| Crystal | Symmetry | System | Method | Surface energy [J/m²] |
|---|---|---|---|---|
| Zr2Zn(101) surface | I4/mmm | - | DFT-r2SCAN | 1.84 |
| Ti2CuSi4(010) surface | Cmcm | - | DFT-r2SCAN | 1.79 |
| Sc4GaS3 | R-3m | (01-15) surface | DFT-r2SCAN | 0.95 |
| Gd3Pd4(10-10) surface | R-3 | - | DFT-r2SCAN | 1.18 |